Simulation summary

## added Sn atom in a-LaAlO3, Fermi level at mid-gap
DD-PBE0 on r2SCAN geometries results
remark: not checked against measurements; a learned potential made the glass
equilibrium charge state: 2 e

## added Y atom in a-Si2N2O, Fermi level at mid-gap
DD-PBE0 on r2SCAN geometries results
remark: not checked against measurements; a learned potential made the glass; the guest binds to a flaw of the glass in some cells
equilibrium charge state: 1 e

## excess Sc atom in a SiC:H dielectric with 42% H, Fermi level at mid-gap
r²SCAN results
remark: not checked against measurements; the glass is a bond-switching model; no lower charge was tried; charge or spin leaves the guest in some cells
equilibrium charge state: 0.00 e

## GaAs in F-43m, Ge on Ga's site at the As core of the perfect 60° dislocation, Burgers vector 1/2⟨110⟩, line along ⟨110⟩, glide plane (111), core structure: glide set, with a 5/7 ring and a single period, one defect per 16.0 Å of line
HSE06 on r2SCAN geometries results
remark: not checked against measurements
thermodynamically stable defect charge state at the core, midgap Fermi level: 1 e
equilibrium charge state q in the bulk for E_F = E_VBM + E_g/2: 1 e

## silicon carbide in F-43m, no. 216, C-site O at a perfect (undissociated) screw dislocation, Burgers vector 1/2⟨110⟩, line along ⟨110⟩, core structure: glide set, reconstructed with a double period, one defect per 12.3 Å of line
HSE06 on r2SCAN geometries results
remark: not checked against measurements
thermodynamically stable defect charge state at the core, midgap Fermi level: 2 e
equilibrium charge state q in the bulk for E_F = E_VBM + E_g/2: 2 e
ε(+2/+1) − E_VBM,bulk at the core: 1.12 eV
ε(+1/0) − E_VBM,bulk at the core: 1.58 eV
charge transition level ε(+2/+1) in the bulk, relative to the VBM: 1.88 eV
charge transition level ε(+1/0) in the bulk, relative to the VBM: 2.18 eV

## an extra Ga atom in amorphous La2O3, Fermi level at mid-gap
PBEsol on r2SCAN geometries results
remark: not checked against measurements; a learned potential made the glass; this method may prefer other sites
equilibrium charge state: 3 e

## added Sb atom in a-La2O3, Fermi level at mid-gap
HSE06 on r2SCAN geometries results
remark: not checked against measurements; a learned potential made the glass; this method may prefer other sites
equilibrium charge state: 3 e

## germanium in Fd-3m, no. 227, palladium replacing germanium at the Shockley partial of 90° character, Burgers vector 1/6⟨112⟩, line along ⟨110⟩, glide plane (111), core structure: glide set, with the double-period reconstruction, one defect per 16.1 Å of line
HSE06 on r2SCAN geometries results
remark: not checked against measurements; an electronic state is unsure
thermodynamically stable defect charge state at the core, midgap Fermi level: -2 e
equilibrium charge state q in the bulk for E_F = E_VBM + E_g/2: 0.00 e
ε(0/-2) − E_VBM,bulk at the core: 0.31 eV
charge transition level ε(+1/0) in the bulk, relative to the VBM: 0.07 eV
charge transition level ε(0/-1) in the bulk, relative to the VBM: 0.44 eV
charge transition level ε(-1/-2) in the bulk, relative to the VBM: 0.65 eV

## an extra Ag atom in phosphosilicate glass with one P to eight Si, Fermi level at mid-gap
DD-PBE0 on r2SCAN geometries results
remark: not checked against measurements; the glass is a bond-switching model
equilibrium charge state: 1 e

## extra Y atom in OSG (SiCOH) in which one quarter of the bridges are CH2, Fermi level at mid-gap
HSE06 on r2SCAN geometries results
remark: not checked against measurements; the glass is a bond-switching model
equilibrium charge state: 1 e

## silicon in Fd-3m, no. 227, interstitial Zr at the perfect screw dislocation, Burgers vector 1/2⟨110⟩, line along ⟨110⟩, core structure: glide set, reconstructed with a double period, one defect per 15.4 Å of line
HSE06 on r2SCAN geometries results
remark: not checked against measurements
thermodynamically stable defect charge state at the core, midgap Fermi level: 0.00 e
equilibrium charge state q in the bulk for E_F = E_VBM + E_g/2: 1 e
ε(+1/0) − E_VBM,bulk at the core: 0.42 eV
charge transition level ε(+3/+2) in the bulk, relative to the VBM: 0.01 eV
charge transition level ε(+2/+1) in the bulk, relative to the VBM: 0.16 eV
charge transition level ε(+1/0) in the bulk, relative to the VBM: 0.95 eV

## added Rh atom in a-Al2SiO5, Fermi level at mid-gap
HSE06 on r2SCAN geometries results
remark: not checked against measurements; a learned potential made the glass
equilibrium charge state: 1 e

## an extra Rh atom in phosphosilicate glass with one P to eight Si, Fermi level at mid-gap
PBEsol on r2SCAN geometries results
remark: not checked against measurements; the glass is a bond-switching model
equilibrium charge state: 0.00 e

## interstitial Rh atom in densified a-SiO2, Fermi level at mid-gap
r2SCAN+rVV10 on r2SCAN geometries results
remark: not checked against measurements; the glass is a bond-switching model
equilibrium charge state: 1 e

## sp²-bonded amorphous BN with a single Ge interstitial, Fermi level at mid-gap
PBEsol on r2SCAN geometries results
remark: not checked against measurements; the glass is a bond-switching model; no lower charge was tried; the guest binds to a flaw of the glass in some cells
equilibrium charge state: 0.00 e

## isolated W atom dissolved in a-SiOₓ of composition x = 1.5, Fermi level at mid-gap
r2SCAN+rVV10 on r2SCAN geometries results
remark: not checked against measurements; the glass is a bond-switching model; no lower charge was tried
equilibrium charge state: 0.00 e